Q: What does r2SCAN ΔSCF on r2SCAN+rVV10 geometries give for a Hf atom (in C9H24HfN3; bonded to 3 N, and to 2 O of the surface) of the adsorbed product of the step O-H* + Hf(NEtMe)4 → O-Hf(NEtMe)3* + HNEtMe on hydroxylated monoclinic ZrO2(-111) surface (4.5 bridging OH/nm²) (adsorbate coverage of 0.75 per nm²) (remark: its lab check passed, but had no case like this; its calibration, in a metal, may not carry over; the product may have lower forms; less sure for a transition metal in a compound)?
A: The core-level Hf 4f7/2 binding energy (from the vacuum level of the adsorbate-free surface, calibrated to one measured line) is 20.09 eV.

Q: What does PBEsol ΔSCF on r2SCAN+rVV10 geometries give for a Hf atom (in C6H20HfN3O3Zr; bonded to 3 O, and to 2 O of the surface) of the adsorbed product of the step Hf-O-H* + Zr(NMe2)4 → Hf-O-Zr(NMe2)3* + HNMe2 (earlier: HfCl4 binds at O-H and loses Cl as HCl, then H2O replaces the grafted group's Cl with OH, releasing HCl (three times)) on (101) surface of α-cristobalite SiO2 with a single-silanol density of 4.9 nm⁻² (adsorbate coverage of 0.61 per nm²) (remark: its lab check passed, but had no case like this; its calibration, in a metal, may not carry over; the product may have lower forms; less sure, as electrons probably drifted into a level that the hole pulls down; less sure for a transition metal in a compound)?
A: The core-level Hf 4f7/2 binding energy (from the vacuum level of the adsorbate-free surface, calibrated to one measured line) is 22.05 eV.